Simulation summary

Compound & Symmetry & Case & Method & Remark & Result \\
\hline
HfZrC & Pmn21 & (100) surface, 10.0 Å film & DFT (LDA) & - & mean distance to the nearest neighbour 2.186 Å; distance between the film's outermost nuclei 8.197 Å; shortest distance between two atoms 2.104 Å \\
WMoTe$_4$ & Pmn2$_1$, #31 & atomically thin sheet, 4-layer slab & PBE+D3(BJ) & - & mean distance to the nearest neighbour 2.740 Å; height between the outermost atoms 24.48 Å; mean spacing of the layers 6.777 Å \\
GaAlO$_3$ & R$\bar{3}$, #148 & (0001) slab, d$_{slab}$ = 13.4 Å & DFT-PBE & - & mean distance to the nearest neighbour 1.877 Å; distance between the film's outermost nuclei 11.45 Å; shortest distance between two atoms 1.790 Å \\
hexagonal Na$_3$Bi & P6$_3$/mmc, #194 & (0001) slab, d$_{slab}$ = 4.8 Å & DFT-PBEsol & - & mean distance to the nearest neighbour 3.101 Å; distance between the film's outermost nuclei 3.079 Å; shortest distance between two atoms 3.079 Å \\
BeFeNiSi & F-43m & (110) surface, 5.7 Å film & DFT-PBEsol & doubtful & mean distance to the nearest neighbour 2.280 Å; distance between the film's outermost nuclei 3.929 Å; shortest distance between two atoms 2.249 Å \\
TaW & Cmmm, #65 & (0 1 0) slab, d$_{slab}$ = 6.9 Å & DFT-PBE & - & mean distance to the nearest neighbour 2.760 Å; distance between the film's outermost nuclei 4.661 Å; shortest distance between two atoms 2.723 Å \\
HfZr$_3$N$_4$ & Imm2, #44 & (1 0 0) slab, d$_{slab}$ = 4.7 Å & DFT (r2SCAN) & - & mean distance to the nearest neighbour 2.112 Å; distance between the film's outermost nuclei 3.025 Å; shortest distance between two atoms 2.045 Å \\
CoSbS & P2$_1$3, #198 & (0 0 1) slab, d$_{slab}$ = 5.8 Å & DFT-PBEsol & - & mean distance to the nearest neighbour 2.251 Å; distance between the film's outermost nuclei 3.974 Å; shortest distance between two atoms 2.137 Å \\
TaNbWC$_3$ & I4mm, #107 & (1 1 0) slab, d$_{slab}$ = 6.6 Å & DFT (LDA) & - & mean distance to the nearest neighbour 2.104 Å; distance between the film's outermost nuclei 4.616 Å; shortest distance between two atoms 1.998 Å \\
HgZnTe$_2$ & R3m, #160 & (11$\bar{2}$0) slab, d$_{slab}$ = 6.8 Å & DFT-PBE & - & mean distance to the nearest neighbour 2.689 Å; distance between the film's outermost nuclei 5.088 Å; shortest distance between two atoms 2.627 Å \\
2H-AlP & - & (10$\bar{1}$0) slab, d$_{slab}$ = 10.0 Å & DFT-PBEsol & - & mean distance to the nearest neighbour 2.325 Å; distance between the film's outermost nuclei 8.233 Å; shortest distance between two atoms 2.258 Å \\
ZrTe5 & Cmcm & sheet, 1 layer & PBE+D3(BJ) & - & mean distance to the nearest neighbour 2.890 Å; height between the outermost atoms 5.261 Å; lattice constant a 3.989 Å; lattice constant b 13.55 Å \\